First-principles data

Task: estimate the HISS result for the (100) facet of Au₂Cu₈Si (C2/m, no. 12) (19.0 Å film) (remark: doubtful).
Answer: DOS within ~0.2 eV of EF 0.236 states/eV per atom

Q: What does GGA-PBEsol give for a Ga_Sn center in Heusler MnCo₂Sn (25% Ga)?
A: The DOS within ~0.4 eV of EF is 0.514 states/eV per atom, the spin polarization near the Fermi level is 49.74 %, the total magnetic moment per cell is 19.11 μB and the maximum site-projected spin moment is 3.263 μB.

Task: estimate the r²SCAN result for the (110) surface of Ca2Sn2AsP (P4mm) (5.9 Å film) (remark: doubtful).
Answer: DOS within ~0.2 eV of EF 0.384 states/eV per atom

Task: estimate the r²SCAN result for a Hᵢ⁰ center in ordered In₀.₇₅Al₀.₂₅Sb (P-1, no. 2) (32-atom cell, from the pure elements).
Answer: defect formation energy 0.8 eV

Q: What does HSE12 give for LaIr2Al3 (Cmcm)?
A: The DOS within ~0.4 eV of EF is 0.350 states/eV per atom.

Task: estimate the MACE-MPA-0 (machine-learned potential) result for Ta₅W₂CN₆ (P3m1, no. 156).
Answer: E_form -0.7 eV/atom

Q: What does r²SCAN give for the (100) surface of Cu2InAlS4 (I-42m) (13.5 Å film)?
A: The mean NN distance is 2.293 angstrom, the vertical distance between the film's topmost and bottommost nuclei is 13.15 angstrom and the smallest interatomic separation is 2.189 angstrom.

Task: estimate the GGA-PBEsol result for Pd₁₉PtAl₈ (C2, no. 5).
Answer: DOS within ~0.4 eV of EF 0.371 states/eV per atom

Q: What does EAM (force field) give for TaMo7 (R-3m)?
A: The average volume per atom is 16 Å³ per atom.

Q: What does MS0 give for BaCaCdPAs (Cmc21)?
A: The calculated electronic band gap is 1.3 eV.

Task: estimate the r2SCAN+D3(BJ)+SOC result for Cu substituting for Au in ZrAu2Ga (Fm-3m) (1 in 16).
Answer: ΔE_sub 0.5 eV

Task: estimate the HSE result for a Hᵢ⁰ center in PdAl₆Ge₂ (P31m, no. 157) (27-atom cell, from the pure elements) (remark: doubtful: it includes the strain energy of another functional's geometry).
Answer: defect formation energy 0.5 eV